DFT results

PBEsol predicts that triclinic Cd4HgSeTe4 [#1] (remark: doubtful: the gap is so narrow that the bands may be inverted) has an electron effective mass of 0.03 m_e.
r2SCAN+D3(BJ) predicts that a 2D sheet of monoclinic Hf3TiS5Se3 [#8] (2 layers thick) has an electron effective mass of 0.56 m_e.
r2SCAN+D4+SOC predicts that InTe [R-3m] (remark: doubtful) has an electron effective mass of 0.27 m_e. In the lab, InTe (tetragonal, I4/mcm) shows an electron mass of 0.09 m_e.
HSE06+D3 predicts that triclinic BaSrSI2 [#1] (remark: doubtful) has an electron effective mass of 0.84 m_e.
MVS predicts that Ba2SiSe5 [Cm] has an electron effective mass of 1.21 m_e.
rVV10 gives Re2SeTe3 [P-1] (remark: doubtful: two programs disagree under rVV10) an electron effective mass of 1.11 m_e.
BEEF-vdW predicts that monoclinic Pb3CdSeTe3 [#8] has an electron effective mass of 0.20 m_e.
PBEsol predicts that triclinic Ba4Li3AgHf2S10 [#1] has an electron effective mass of 0.46 m_e.
HSE06 gives tetragonal Li4LaSb3O8 [#107] an electron effective mass of 0.24 m_e.
vdW-DF-cx gives Y3Sc2InN6 [Cmmm] an electron effective mass of 0.25 m_e.
r2SCAN predicts that monoclinic Y3LuZn4P4O4 [#6] has an electron effective mass of 0.42 m_e.
HSE06+D3 predicts that a 2D sheet of monoclinic TeSe2 [#12] (3 layers thick) has an electron effective mass of 0.24 m_e.
r2SCAN predicts that monoclinic Mg2AgInS4 [#8] has an electron effective mass of 0.23 m_e.
r2SCAN predicts that rhombohedral CdGaSbSe [#160] has an electron effective mass of 0.05 m_e.
rVV10 gives Hf3PtS8 [P2/m] an electron effective mass of 0.73 m_e.
PBEsol gives tetragonal Li2ZnHfS4 [#111] an electron effective mass of 0.49 m_e.
LDA gives monoclinic TlCl2Br [#8] an electron effective mass of 0.46 m_e.
vdW-DF-C09 gives Ba3SrTa2O9 [P-3m1] (remark: doubtful: the result may have an error that comes from the set-up or the analysis) an electron effective mass of 0.66 m_e.
r2SCAN-L predicts that monoclinic Zr2TiS4Se2 [#8] (remark: doubtful) has an electron effective mass of 0.81 m_e.
rev-vdW-DF2 predicts that rhombohedral CaTlSCl [#160] has an electron effective mass of 1.22 m_e.
r2SCAN gives tetragonal Ag2CuTaTe4 [#111] an electron effective mass of 1.03 m_e.
LAK gives Ge8SnSi [Cm] (remark: doubtful) an electron effective mass of 0.15 m_e.
r2SCAN predicts that Be2Si2As3P [C2] has an electron effective mass of 0.39 m_e.
r2SCAN gives monoclinic Ag2SiTe3 [#14] an electron effective mass of 0.49 m_e.
PBEsol predicts that orthorhombic Rb3Li3Zn2CdS6 [#22] has an electron effective mass of 0.25 m_e.
r2SCAN gives CuNb2O6 [P-1] (remark: not the ground state; doubtful) an electron effective mass of 2.29 m_e.
PBEsol gives a sheet of HfSeH2 [R-3m] (3 layers) an electron effective mass of 0.61 m_e.
PBEsol predicts that triclinic Mg4SnGe3N8 [#1] has an electron effective mass of 0.22 m_e.
r2SCAN gives Rb4CdP2 [R-3m] an electron effective mass of 0.28 m_e.
LDA predicts that monoclinic Mg2Cd2Zn2Se5S [#5] has an electron effective mass of 0.12 m_e.
LDA gives tetragonal HfGeO4 [#113] an electron effective mass of 0.43 m_e.
HSE06+D3 gives a 2D sheet of CdCl2-type MgCl2 (2 layers thick) an electron effective mass of 0.38 m_e.